Calculated properties

Task: estimate the HSE06 ΔSCF on r2SCAN geometries result for an In atom (neighbours O at 2.09, 2.10, 2.16, 2.17, 2.27 and 2.60 Å; nearest metal Zn at 3.08 Å) in In-Ga-Zn oxide (amorphous, 1:4:1 metal atomic ratio) (quenched structure 4, no defects) (remark: not checked against measurements; a learned potential made the glass).
Answer: In 3d core-level binding energy shift relative to the In average in the defect-free film -0.09 eV

Q: What does RPBE give for a single W adatom on two layers of pseudomorphic Ag on Ru(0001) (remark: not checked against measurements; the adatom is only metastable, as it can enter the surface; the search for paths was incomplete; a lower route may have been missed; a lower site may have been missed; the adatom is metastable, as it's lower once it enters or rearranges the surface; it may sink or react before it hops; the adatom is partly embedded, or the surface buckles under it; probably depends on the cell's size; the added element's arrangement is assumed)?
A: The barrier for replacement of a surface-layer atom by the adatom (exchange process) is 0.026 eV.

Task: estimate the HISS result for near-interface H interstitial in SiO$_2$/Si(111) (Δz = 9.0 Å into Si from interface 2, 2 Si bonded in the +1 state, 1 Si in the -1 state) (remark: one site in one model; the same calculation in HSE06 missed its lab check).
Answer: effective Hubbard correlation energy U of the defect at charge 0 -0.23 eV

Q: What does DFT (r2SCAN) give for an O atom (bonded to 2 Ga and 1 Zn at 1.85 to 1.93 Å) in amorphous Ga-Zn oxide (Ga:Zn = 1:2) (defect-free, quenched sample 6) (remark: such values missed their lab check; a learned potential made the glass)?
A: The ¹⁷O NMR quadrupolar coupling parameter C_Q is 2.63 MHz and the η (EFG) is 0.36.

Q: What does transition-state theory with Eckart tunneling on PW6B95-D3(BJ)//ωB97X-D3(BJ) give for the gas-phase reaction Hf(CH3)2Cp2 + Si(OH)3(Si(OH)3) → Hf(Si(OH)3)(CH3)2Cp + Si(OH)3(cyclo[CHCHCHCHCH]) (second reactant: a molecular model of an oxygen vacancy, which is an Si-Si bond; surface modeled: silica) (remark: not checked against measurements; another of the model's groups binds in the highest saddle, which may lie too low; part of the path wasn't followed, so the barrier may be higher; a far lower saddle may exist)?
A: The base-10 logarithm of the limiting high-pressure rate constant k$_∞$ in cm³ molecule⁻¹ s⁻¹ at 100 °C is -35.6, the base-10 logarithm of the limiting high-pressure rate constant k$_∞$ in cm³ molecule⁻¹ s⁻¹ at 200 °C is -31.8, the base-10 logarithm of the limiting high-pressure rate constant k$_∞$ in cm³ molecule⁻¹ s⁻¹ at 300 °C is -29.3 and the base-10 logarithm of the limiting high-pressure rate constant k$_∞$ in cm³ molecule⁻¹ s⁻¹ at 400 °C is -27.6.

Task: estimate the LAK on r2SCAN geometries result for an In atom (bonded to 5 O; 3.20 Å from the defect) at an O vacancy with one H 3.7 Å away (charge -1; as H on metal; the missing O was bonded to 1 In, 1 Ga and 2 Zn; the metals nearest to the vacant site are Zn at 1.6 Å, In at 2.0 Å, In at 2.2 Å, Zn at 2.3 Å and Ga at 3.0 Å) in amorphous In-Ga-Zn oxide (In:Ga:Zn = 4:2:3) (remark: such values missed their lab check, which had only other elements; a learned potential made the glass; it may ionize in a larger cell; metals trap two of the electrons, and in HSE06 such forms are almost never as stable as charge +1).
Answer: C_Q (e²qQ/h) of ¹¹⁵In 153 MHz

Q: What does r2SCAN on r2SCAN+rVV10 geometries give for 2H-MoTe$_2$ (space group P63/mmc) doped with 1.6×10²¹ cm⁻³ selenium occupying 6.25% of the tellurium sites (bulk layered material, ordered neutral dopants, lattice constants fixed at pristine r2SCAN+rVV10 values, SOC neglected) (remark: not checked against measurements)?
A: The K conduction valley energy referenced to the CBM in the undoped host is 0.139 eV, the variation with doping of E$_c$,K − E$_{CBM}$ is -0.044 eV, the energy separation of the K valence valley below the VBM in the pristine host is 0.071 eV and the change on doping in the depth of the valence valley at K below the valence band edge is 0.044 eV.

Task: estimate the ωB97M(2) with measured sublimation enthalpies result for the reaction NiCl2(g) + H2O(g) → Ni(s) + 1/2 O2(g) + 2 HCl(g) (remark: the same calculation in ωB97M-V missed its lab check).
Answer: reaction enthalpy ΔH at T = 298 K 1.42 eV

Task: estimate the hybrid DFT (HSE06) result for Mg on Hf's site next to Ti on Hf's site in HfZrO4 in Pc (polar orthorhombic phase, Hf and Zr in alternate (001) planes, charge -1, spin 1/2, about C1 symmetry, nucleus: Zr with 7 O at 2.03 to 2.29 Å, 2.29 Å from the atom with the most spin) (remark: this charge is never the stable one; the isotropic part is numerically unsure by about 3 MHz; the isotropic part lacks core polarization).
Answer: ⁹¹Zr isotropic hyperfine coupling constant 9.51 MHz

Q: What does DFT (r2SCAN) give for lithium substituting for gallium in ordered Ga$_{0.875}$Al$_{0.125}$As in F-43m, cubic (site 24g of an ordered alloy, 4 As neighbours, ⟨d⟩ = 2.46 Å)?
A: The shortest Li–As bond length, q = -2 is 2.40 Å and the distance of the Li atom from the lattice site, charge -2 is 0.07 Å.

Q: What does RPBE//r2SCAN+rVV10 give for the reaction 1/2 I2(g) → I(surface) on initially bare Si(100), with buckled dimers (p(2×2)), after adsorbing 8.5 I per nm² (1.18 nm² cell) (remark: r2SCAN+rVV10 missed its lab check on metals; a rebuilt layer, which a real surface needn't reach)?
A: The coverage-averaged reaction energy, 0 → this coverage is -0.86 eV and the mean energy of reaction for raising the coverage from 6.8 per nm² to this value is 0.85 eV.

Q: What does LAK on r2SCAN+rVV10 geometries give for Si-doped 2H-WSe$_2$ (P63/mmc) with 2.08% of Se sites substituted (6.7×10²⁰ cm⁻³) (bulk layered material, ordered neutral dopants, lattice constants fixed at pristine r2SCAN+rVV10 values, SOC neglected) (remark: not checked against measurements)?
A: The theoretical mean energy of the Si p level in the gap above the valence band edge is 0.76 eV, the theoretical Si-p impurity band bottom relative to E$_V$ is 0.70 eV, the theoretical E$_{top}$(Si p gap level) − E$_{VBM}$ is 0.89 eV, the electron occupancy of the Si p-derived defect level in the gap is 0.0 % and the Si character of the Si p-like in-gap state is 27 %.

Q: What does ωB97M-V//r2SCAN+rVV10 give for the etch step *Al + *OH + HF(g) + HF(g) → *Al-F + HF(g) + H2O(g) (HF turning OH into H2O, with a second HF as the proton's relay) on hydroxylated α-Al$_2$O$_3$(0001) surface (15.3 bridging OH/nm²) (A = 1.37 nm² per surface cell) (remark: not checked against measurements; a barrierless path may exist; a better way to the gas may need less; a higher saddle may lie on the way; a lower path may exist; a surface atom is also pulled from its site; the saddle covers only a later part of the step)?
A: The overall activation energy with desorption included, taken as the largest climb from any state to a later one is 3.29 eV.

Q: What does RPBE on rescaled r2SCAN geometries give for cleavage through a sheet of Ru on Mo sites in the (001) plane of MoSi2 in I4/mmm (C11b structure, 2.44 Ru per nm² or 1 per 4 primitive cells of the plane, neutral cell, cut between atomic planes 1.33 Å apart, with Si outermost on both sides) (remark: not checked against measurements)?
A: The change in the work of rigid separation from the pure host value, per ruthenium atom is -0.73 eV, the maximum traction under rigid separation (estimated at the r2SCAN peak-traction opening) is 31.2 GPa and the relative change in peak traction compared with the pure crystal, estimated at the r2SCAN peak opening is -3.2 %.

Task: estimate the HISS result for Hf on Ga's site with added H near the interface of amorphous Al2O3 on β-Ga2O3(-201) (2.3 Å into the β-Ga2O3 from interface 1) (remark: one site in one model; its depth differs with its charge; not checked against measurements).
Answer: binding energy (positive if bound) relative to a free H atom (Fermi level at the VBM of β-Ga2O3) 5.96 eV, binding energy (positive if bound) relative to a free H atom (Fermi level at mid-gap of β-Ga2O3) 3.28 eV and binding energy (positive if bound) relative to a free H atom (Fermi level at the CBM of β-Ga2O3) 0.60 eV

Q: What does DFT (PBEsol) give for monoclinic (P21/c) ZrO2 with Mg on 3.12% of the cation sites and Ta on 6.25% of the cation sites (stress-free, one quasi-random Zr29Ta2MgO64 cell) (remark: not checked against measurements)?
A: The total energy relative to the ferroelectric orthorhombic phase (Pca21) is -51.3 meV per formula unit.

Task: estimate the DFT (r2SCAN) result for the 13 O atoms (those within 4 Å of the defect) at an O vacancy (charge 0; the missing O was bonded to 3 Ga; nearest metals Ga at 1.4 Å, Ga at 1.5 Å, Ga at 2.3 Å, Ga at 3.3 Å and Ga at 3.3 Å) in amorphous Ga$_2$O$_3$ (remark: not checked against measurements; a learned potential made the glass).
Answer: average O 1s XPS binding-energy shift (initial-state approximation, referenced to the same atoms without the defect) -0.05 eV

Task: estimate the B3LYP-D4/C-PCM result for the aqueous cleavage of the Si-Si bond of SiF3-SiH2CH3 (a cluster model of carbon-doped silicon) by HF2⁻ (3 further explicit waters, etchant at 1 mol/L, associative path) (remark: this method missed its lab check).
Answer: Gibbs free energy increase at 25 °C between the two points that define the ωB97M-V barrier 101.5 kJ mol⁻¹

Task: estimate the HISS result for gold substituting for magnesium in rock salt MgO (total spin moment of 1 μB in the 0 charge state and 0 μB in the -1 charge state) (remark: such values missed their lab check).
Answer: ΔE$_{rel}$ at q = 0, initial geometry q = -1 1.45 eV, dimensionless Huang–Rhys coupling constant S for the defect relaxing in charge state 0 from its charge -1 geometry 23, ħω_eff, charge state q = 0, along the 0/-1 configuration coordinate 56 meV, ΔE$_{rel}$ at q = -1, initial geometry q = 0 1.55 eV, dimensionless Huang–Rhys coupling constant S for the defect relaxing in charge state -1 from its charge 0 geometry 25 and ħω_eff, charge state q = -1, along the 0/-1 configuration coordinate 55 meV

Q: What does rev-vdW-DF2 give for the band of the O-H stretch of hydrogen-bonded OH bonded to Si (the lower in wavenumber of 2 such; one mode per cell) at the reacting site before the step O-H* + SiMe3(NC4H8) → O-SiMe2(NC4H8)* + CH4 on a-SiO$_2$ terminated by OH at an areal density of 4.1 nm⁻² (A$_{cell}$ = 1.5 nm²) (remark: not checked against measurements; one small patch, and a learned potential made the glass)?
A: The absolute IR intensity A per cell (E-field perpendicular to the surface) is 30 km/mol.

Q: What does r2SCAN+rVV10//rev-vdW-DF2 give for the sublimation 1/2 Ga2(C12H27O4Si)2(Me)4(s) → GaC14H33O4Si(g) (C12H27O4Si has SMILES CC(C)(C)O[Si]([O-])(OC(C)(C)C)OC(C)(C)C) (molecular crystal, space group Pnn2, 2 formula units per primitive cell, hypothetical packing copied from the Al analogue) (remark: the same calculation in rev-vdW-DF2 missed its lab check on differences between like compounds)?
A: The ΔE$_{sub}$ (static, no vibrations) is 160.1 kJ mol⁻¹ and the heat of sublimation at 298 K (approximated as static energy − 2RT) is 155.1 kJ mol⁻¹.

Q: What does PBEsol on rescaled r2SCAN geometries give for an extra Cl atom in amorphous Ta4N (in one cell, at the highest saddle of the easiest endless path, with nearby atoms Ta 2.26, Ta 2.26, Ta 2.40, Ta 2.44 Å away, without zero-point energy) (remark: not checked against measurements; a most stable site has a host atom moved to another place, and a lower one may have been missed; for H in metallic glasses such barriers are mostly above the measured ones; a learned potential made the glass)?
A: The activation energy for diffusion is 2.36 eV.

Task: estimate the DFT (PBEsol) result for polar orthorhombic (Pca21) Hf0.5Zr0.5O2 with La on 12.5% of the cation sites and Mo on 6.25% of the cation sites (stress-free, one quasi-random Hf13Zr13La4Mo2O64 cell) (remark: not checked against measurements).
Answer: unit-cell edge length a 5.324 Å, lattice parameter b 5.117 Å and lattice parameter c 5.135 Å

Task: estimate the DFT (r2SCAN) result for an In atom (with a share of the trapped electrons; neighbours O at 2.13, 2.15, 2.34 and 2.54 Å; nearest metal In at 2.93 Å; 1.7 Å from the defect) at an O vacancy holding one H (charge -1; as H on metal; the missing O was bonded to 3 In; nearest metals In at 1.7 Å, In at 1.9 Å, In at 2.3 Å, Zn at 3.0 Å and In at 3.8 Å) in non-crystalline In-Zn oxide of metal composition In:Zn = 5:1 (remark: such values missed their lab check, which had only other elements; a learned potential made the glass; it may ionize in a larger cell; metals trap two of the electrons, and in HSE06 such forms are almost never as stable as charge +1; the sign means little, as η is near 1).
Answer: C_Q (e²qQ/h) of ¹¹⁵In -302 MHz and η (EFG) 0.91

Task: estimate the ωB97M-V/SMD//B3LYP-D4 result for the Si-H cleavage reaction between the F⁻ anion and silicon in aqueous media (cluster model: SiH(SiH$_3$)$_2$-H) (1 M etchant, 6 more waters treated explicitly, associative channel) (remark: this method missed its lab check).
Answer: ΔE‡_elec(gas) contribution to ΔG‡ (25 °C) 21.4 kJ mol⁻¹, implicit solvation term in ΔG‡ (25 °C) 38.9 kJ mol⁻¹, contribution of the zero-point energy change to the free energy of activation at 25 °C -4.0 kJ mol⁻¹, thermal enthalpy term ΔH‡_therm of the Gibbs energy of activation at 25 °C 1.3 kJ mol⁻¹ and entropic contribution (−TΔS‡) to the Gibbs free energy of activation at 25 °C 49.4 kJ mol⁻¹

Q: What does r2SCAN on r2SCAN+rVV10 geometries give for one H2 molecule in a-HfAl$_2$O$_5$ (most stable location in one simulation box, center-to-nearest-atom distance in undisturbed glass: 1.88 Å, shortest contact: H···O 2.10 Å) (remark: not checked against measurements; a learned potential made the glass; for the intact gas, which may also react with the glass)?
A: The gas insertion energy E$_{ins}$ (w.r.t. the free gas, negative for binding) is 0.67 eV.

Task: estimate the hybrid DFT (HSE06) result for O on N's site with added H near the interface of Al2SiO5 on GaN(0001) (interface 1 (Al$_2$SiO$_5$ on Ga-polar GaN(0001)), 4.1 Å into the GaN) (remark: one site in one model).
Answer: spin-only total magnetic moment of the supercell, charge state 0 0.00 μB

Q: What does rev-vdW-DF2//r2SCAN+rVV10 give for the removal of one surface atom as Rh(g) on Rh(100) slab, initially bare, with Cl surface coverage of 10.5 atoms per square nanometre (A = 1.15 nm² per surface cell) (remark: not checked against measurements; an upper bound; r2SCAN+rVV10's magnetism here may be an artefact)?
A: The energy cost of removal at the easiest site found, with any ligands abstracted from the surface is 6.27 eV.

Q: What does r2SCAN + T-matrix and Boltzmann transport give for interstitial phosphorus in zinc blende Ge$_{0.5}$Si$_{0.5}$ (modeled as ordered, q = -1 defects at 1E20/cm³, no phonon scattering by electrons or holes) (remark: this method missed its lab check on dopants that give free carriers; the real, disordered material conducts heat much less well)?
A: The lattice thermal conductivity (T = 300 K, boundary mean free path Λ$_b$ = 20 nm) is 7.21 W/m-K, the lattice thermal conductivity (T = 300 K, boundary mean free path Λ$_b$ = 100 nm) is 13.6 W/m-K and the lattice thermal conductivity (T = 300 K, boundary mean free path Λ$_b$ = 1000 nm) is 20.0 W/m-K.

Task: estimate the r2SCAN+rVV10 result for MoO$_2$Cl$_2$ on C(111):H (diamond, one H per topmost C) (coverage 1.14 × 10¹⁴ cm⁻², molecular state) (remark: the gap nearly closes, so it's sensitive to the cell and method).
Answer: surface distortion energy 0.00 eV, adsorbate contribution to the deformation energy 0.01 eV, interaction energy between the distorted adsorbate and distorted surface -0.40 eV, E$_c$^nl contribution to E$_{ads}$ -0.29 eV, ΔZPVE upon adsorption 0.00 eV and maximum harmonic frequency of the adsorbate 1021 1/cm

Task: estimate the DFT (r2SCAN) result for O vacancy in the vicinity of the a-SiO$_2$/a-Al$_2$O$_3$ interface (6.1 Å into the amorphous SiO2 from interface 1, total charge 0, reaction: among the atoms of Si-Si + H2O, a step that breaks O-H and forms Si-H) (remark: one path at one site in one model; a more direct path may be much lower; may include a change elsewhere in the stack; the start is hardly a minimum; the top is that of the reactants' approach, before the bond breaks; the bond breaks after this top; not checked against measurements).
Answer: forward reaction barrier 0.02 eV

Task: estimate the TASK result for substitutional N on an O site near the amorphous Al$_2$O$_3$/amorphous InGaZnO$_4$ interface (3-coordinated site (all Al) in amorphous Al$_2$O$_3$, 1.4 Å away from interface 2) (remark: one site in one model; the glass itself may hold the carrier; includes a wider rearrangement of the stack; not converged with the cell's size; an unsure charge correction; the same calculation in HSE06 missed its lab check).
Answer: E$_t$ − E$_v$ (+5/+4), a-InGaZnO$_4$ 0.43 eV and E$_t$ − E$_v$ (+4/0), a-InGaZnO$_4$ 0.70 eV